Simulation summary

According to MACE-MPA-0 (machine-learned potential), monoclinic La₄Co₂ZnCd₂ (No. 6) has a G_H of 18.24 GPa, a polycrystalline Young's modulus (Hill) of 48.35 GPa, a maximum zone-centre phonon frequency ω_max of the modelled cell of 162.6 cm⁻¹, a Poisson's ratio ν_H in the Hill approximation of 0.326, a polycrystalline longitudinal sound velocity of 3.168 km s⁻¹ and a transverse elastic wave velocity in the polycrystal of 1.611 km s⁻¹.
At the GGA-PBEsol level, cubic CsKSiF₆ (No. 216) shows a G_H of 6.09 GPa, a polycrystalline Young's modulus (Hill) of 16.54 GPa, a maximum zone-centre phonon frequency ω_max of the modelled cell of 713.1 cm⁻¹, an energy of mixing ΔE_mix (reference states: K₂SiF₆ and Cs₂SiF₆, both in space group Fm3̄m) of 17.10 meV atom⁻¹ and a polycrystalline longitudinal sound velocity of 2.879 km s⁻¹.
At the MACE-MPA-0 (machine-learned potential) level, monoclinic ScGaO₃ (No. 15) shows a G_H of 66.53 GPa, a polycrystalline Young's modulus (Hill) of 173.9 GPa, a Poisson's ratio ν_H in the Hill approximation of 0.307, a polycrystalline longitudinal sound velocity of 7.323 km s⁻¹, a transverse elastic wave velocity in the polycrystal of 3.863 km s⁻¹ and a Debye temperature from elastic wave velocities of 559.8 K.
At the PET-OMAD-S+D3(BJ) (machine-learned potential) level, monoclinic KRb₅Br₆ (No. 8) shows a G_H of 6.66 GPa, a polycrystalline Young's modulus (Hill) of 17.62 GPa, a maximum zone-centre phonon frequency ω_max of the modelled cell of 126.6 cm⁻¹, an energy of mixing ΔE_mix (reference states: RbBr and KBr, both in space group R3m) of 0.478 meV atom⁻¹, a Poisson's ratio ν_H in the Hill approximation of 0.324 and a polycrystalline longitudinal sound velocity of 2.679 km s⁻¹.
According to GGA-PBEsol, tetragonal NaAuC₂ (No. 123) has a G_H of 25.71 GPa, a polycrystalline Young's modulus (Hill) of 66.16 GPa and a Poisson's ratio ν_H in the Hill approximation of 0.287.
According to PET-OMat-S+D3(BJ) (machine-learned potential), VTe2H (R3m) has a G_H of 35.05 GPa, a polycrystalline Young's modulus (Hill) of 87.67 GPa, an elastic constant C11 of 146.9 GPa, an elastic constant C12 of 42.81 GPa, an elastic constant C13 of 26.02 GPa and an elastic constant C33 of 76.18 GPa.
At the GGA-PBEsol level, orthorhombic B₅PAs₂Sb₂ (No. 44) shows a G_H of 110.9 GPa, a polycrystalline Young's modulus (Hill) of 258.3 GPa, a Poisson's ratio ν_H in the Hill approximation of 0.165, a H_V (empirical estimate) of 16.74 GPa and a polycrystalline longitudinal sound velocity of 7.157 km s⁻¹.
At the PET-OMat-S (machine-learned potential) level, Cu2In2Te3S (C2) shows a G_H of 19.53 GPa, a polycrystalline Young's modulus (Hill) of 51.46 GPa, a maximum zone-centre phonon frequency ω_max of the modelled cell of 264.8 cm⁻¹, an energy of mixing ΔE_mix (reference states: CuInS₂ and CuInTe₂, both in space group I4̄2d) of 17.46 meV atom⁻¹, a Poisson's ratio ν_H in the Hill approximation of 0.317 and a polycrystalline longitudinal sound velocity of 3.607 km s⁻¹.
According to PET-OMAD-S (machine-learned potential), orthorhombic Ba₃Sr₂Ca (No. 65) has a G_H of 6.54 GPa, a polycrystalline Young's modulus (Hill) of 16.11 GPa, a Poisson's ratio ν_H in the Hill approximation of 0.232, a polycrystalline longitudinal sound velocity of 2.384 km s⁻¹, a transverse elastic wave velocity in the polycrystal of 1.408 km s⁻¹ and a Debye temperature from elastic wave velocities of 123.9 K.
At the SevenNet-l3i5 (machine-learned potential) level, rhombohedral MoPd₃Se₈ (No. 148) shows a G_H of 15.35 GPa, a polycrystalline Young's modulus (Hill) of 43.48 GPa, a maximum zone-centre phonon frequency ω_max of the modelled cell of 191.0 cm⁻¹, an energy of mixing ΔE_mix (reference states: PdSe₂ and MoSe₂, both in space group Pa3̄) of -14.97 meV atom⁻¹, a Poisson's ratio ν_H in the Hill approximation of 0.416 and a polycrystalline longitudinal sound velocity of 3.878 km s⁻¹.
According to EAM (force field), tetragonal Ti₃Co₂Al (No. 123) has a G_H of 38.10 GPa, a polycrystalline Young's modulus (Hill) of 102.4 GPa, an elastic constant C11 of 159.9 GPa, an elastic constant C12 of 64.59 GPa, an elastic constant C13 of 101.8 GPa and an elastic constant C33 of 130.5 GPa.
According to HSE, BaMn2Al9 (P6/mmm) (remark: doubtful) has a G_H of 51.95 GPa, a polycrystalline Young's modulus (Hill) of 123.2 GPa, an elastic constant C11 of 133.9 GPa, an elastic constant C12 of 46.69 GPa, an elastic constant C13 of 25.03 GPa and an elastic constant C33 of 129.4 GPa.
At the PET-OMat-S (machine-learned potential) level, tetragonal SrLa₃LiMg (No. 139) shows a G_H of 12.35 GPa, a polycrystalline Young's modulus (Hill) of 31.33 GPa, a maximum zone-centre phonon frequency ω_max of the modelled cell of 263.4 cm⁻¹, an energy of mixing ΔE_mix (reference states: SrLa₃Mg₂ and SrLa₃Li₂, both in space group P4/mmm) of -1.733 meV atom⁻¹, a Poisson's ratio ν_H in the Hill approximation of 0.268 and a polycrystalline longitudinal sound velocity of 3.051 km s⁻¹.
At the MACE-MPA-0+D3(BJ) (machine-learned potential) level, monoclinic Li₂Al₂SeTe₃ (No. 5) shows a G_H of 14.78 GPa, a polycrystalline Young's modulus (Hill) of 39.23 GPa, a Poisson's ratio ν_H in the Hill approximation of 0.327, a polycrystalline longitudinal sound velocity of 3.767 km s⁻¹, a transverse elastic wave velocity in the polycrystal of 1.909 km s⁻¹ and a Debye temperature from elastic wave velocities of 212.1 K.
At the PET-MAD-S 1.6 (machine-learned potential) level, orthorhombic La₆Ag₅Al (No. 65) shows a G_H of 11.19 GPa, a polycrystalline Young's modulus (Hill) of 31.34 GPa, a Poisson's ratio ν_H in the Hill approximation of 0.400, a polycrystalline longitudinal sound velocity of 3.089 km s⁻¹, a transverse elastic wave velocity in the polycrystal of 1.259 km s⁻¹ and a Debye temperature from elastic wave velocities of 140.7 K.
According to MACE-MPA-0 (machine-learned potential), PdInPb (Ima2) has a G_H of 19.82 GPa, a polycrystalline Young's modulus (Hill) of 53.86 GPa, a maximum zone-centre phonon frequency ω_max of the modelled cell of 150.9 cm⁻¹, an energy of mixing ΔE_mix (reference states: PdIn₂ and PdPb₂, both in space group I4/mcm) of 11.46 meV atom⁻¹, a Poisson's ratio ν_H in the Hill approximation of 0.358 and a polycrystalline longitudinal sound velocity of 2.924 km s⁻¹.
According to SevenNet-0 (machine-learned potential), Mg3HfZr2Ni3 (Amm2) (remark: doubtful: it relaxed to a cell whose proportions differ from the given one's by over 8%) has a G_H of 15.24 GPa, a polycrystalline Young's modulus (Hill) of 43.48 GPa, a maximum zone-centre phonon frequency ω_max of the modelled cell of 280.7 cm⁻¹, an energy of mixing ΔE_mix (reference states: MgZrNi and MgHfNi, both in space group P6̄2m) of -1.724 meV atom⁻¹, a Poisson's ratio ν_H in the Hill approximation of 0.426 and a polycrystalline longitudinal sound velocity of 4.287 km s⁻¹.
At the PET-OMat-S (machine-learned potential) level, tetragonal Zr₄Ta₄Rh (No. 139) shows a G_H of 18.90 GPa, a polycrystalline Young's modulus (Hill) of 54.17 GPa, an elastic constant C11 of 164.0 GPa, an elastic constant C12 of 109.1 GPa, an elastic constant C13 of 127.6 GPa and an elastic constant C33 of 152.9 GPa.
At the PET-OMat-S (machine-learned potential) level, cubic YMnAl₃ (No. 221) shows a G_H of 43.32 GPa, a polycrystalline Young's modulus (Hill) of 110.3 GPa, an elastic constant C11 of 236.9 GPa, an elastic constant C12 of 2.76 GPa, an elastic constant C44 of 18.91 GPa and a Poisson's ratio ν_H in the Hill approximation of 0.273.
At the PET-MAD-S 1.6 (machine-learned potential) level, hexagonal Sc₃RuGa₂Zn₃ (No. 189) shows a G_H of 42.42 GPa, a polycrystalline Young's modulus (Hill) of 108.9 GPa, an elastic constant C11 of 124.2 GPa, an elastic constant C12 of 53.06 GPa, an elastic constant C13 of 66.32 GPa and an elastic constant C33 of 138.5 GPa.
Experimentally, HfTa4C5 (Fm-3m) has a Young's modulus of 459 GPa (ceramic, hot-pressed, 6.6% porosity). According to PET-OMat-S (machine-learned potential), tetragonal tetratantalum hafnium pentacarbide (No. 87) has a G_H of 183.9 GPa, a polycrystalline Young's modulus (Hill) of 456.9 GPa, an elastic constant C11 of 594.0 GPa, an elastic constant C12 of 162.9 GPa, an elastic constant C13 of 127.3 GPa and an elastic constant C33 of 632.3 GPa.
According to PET-OMAD-S (machine-learned potential), orthorhombic La₄RuAu₃ (No. 25) (remark: doubtful: it relaxed to a cell whose proportions differ from the given one's by over 8%) has a G_H of 14.06 GPa, a polycrystalline Young's modulus (Hill) of 39.47 GPa, a maximum zone-centre phonon frequency ω_max of the modelled cell of 138.3 cm⁻¹, a Poisson's ratio ν_H in the Hill approximation of 0.404, a polycrystalline longitudinal sound velocity of 2.936 km s⁻¹ and a transverse elastic wave velocity in the polycrystal of 1.179 km s⁻¹.
At the MACE-MPA-0 (machine-learned potential) level, NbW2Ge2Si4 (I4mm) shows a G_H of 153.1 GPa, a polycrystalline Young's modulus (Hill) of 375.9 GPa, an elastic constant C11 of 400.5 GPa, an elastic constant C12 of 156.1 GPa, an elastic constant C13 of 120.4 GPa and an elastic constant C33 of 477.0 GPa.
According to optB88-vdW, zinc-blende aluminum phosphide has a G_H of 46.72 GPa, a polycrystalline Young's modulus (Hill) of 117.3 GPa, an elastic constant C11 of 121.8 GPa, an elastic constant C12 of 58.81 GPa, an elastic constant C44 of 60.85 GPa and a Poisson's ratio ν_H in the Hill approximation of 0.255.
According to r²SCAN, InN (P42/mnm) has a G_H of 47.45 GPa, a polycrystalline Young's modulus (Hill) of 126.9 GPa, an elastic constant C11 of 165.9 GPa, an elastic constant C12 of 98.66 GPa, an elastic constant C13 of 104.0 GPa and an elastic constant C33 of 244.4 GPa.
At the GGA-PBEsol level, orthorhombic Ba₂SeTe (No. 59) shows a G_H of 20.04 GPa, a polycrystalline Young's modulus (Hill) of 50.63 GPa, a Poisson's ratio ν_H in the Hill approximation of 0.263, a polycrystalline longitudinal sound velocity of 3.465 km s⁻¹, a transverse elastic wave velocity in the polycrystal of 1.964 km s⁻¹ and a Debye temperature from elastic wave velocities of 192.6 K.
According to HSE, CsRbAu2S4 (P4/m) has a G_H of 11.98 GPa, a polycrystalline Young's modulus (Hill) of 30.80 GPa, an energy of mixing ΔE_mix (reference states: RbAuS₂ and CsAuS₂, both in space group P4/mbm) of 1.513 meV atom⁻¹, a Poisson's ratio ν_H in the Hill approximation of 0.286, a polycrystalline longitudinal sound velocity of 2.732 km s⁻¹ and a transverse elastic wave velocity in the polycrystal of 1.496 km s⁻¹.
According to PET-OMAD-S (machine-learned potential), In3AlSb2As2 (Amm2) has a G_H of 23.33 GPa, a polycrystalline Young's modulus (Hill) of 60.59 GPa, a maximum zone-centre phonon frequency ω_max of the modelled cell of 307.2 cm⁻¹, an energy of mixing ΔE_mix (reference states: In₃AlSb₄ and In₃AlAs₄, both in space group Amm2) of 18.86 meV atom⁻¹, a Poisson's ratio ν_H in the Hill approximation of 0.299 and a H_V (empirical estimate) of 3.522 GPa.
At the MEAM (force field) level, MnFe2Ni3 (C2/m) shows a G_H of 64.92 GPa, a polycrystalline Young's modulus (Hill) of 173.4 GPa, a Poisson's ratio ν_H in the Hill approximation of 0.336, a polycrystalline longitudinal sound velocity of 5.648 km s⁻¹, a transverse elastic wave velocity in the polycrystal of 2.809 km s⁻¹ and a Debye temperature from elastic wave velocities of 415.4 K.
At the PET-OMat-S (machine-learned potential) level, hexagonal RuZn₂Si (No. 194) shows a G_H of 51.66 GPa, a polycrystalline Young's modulus (Hill) of 137.1 GPa, an elastic constant C11 of 224.2 GPa, an elastic constant C12 of 158.2 GPa, an elastic constant C13 of 66.35 GPa and an elastic constant C33 of 188.6 GPa.
At the PET-OMat-S (machine-learned potential) level, RhCo4Ga5 (P4/mmm) shows a G_H of 59.44 GPa, a polycrystalline Young's modulus (Hill) of 159.8 GPa, an elastic constant C11 of 207.9 GPa, an elastic constant C12 of 157.4 GPa, an elastic constant C13 of 143.5 GPa and an elastic constant C33 of 229.8 GPa.
According to PET-MAD-S 1.6 (machine-learned potential), orthorhombic Cd₃HgS₃Te (No. 25) has a G_H of 16.08 GPa, a polycrystalline Young's modulus (Hill) of 43.82 GPa and a Poisson's ratio ν_H in the Hill approximation of 0.362.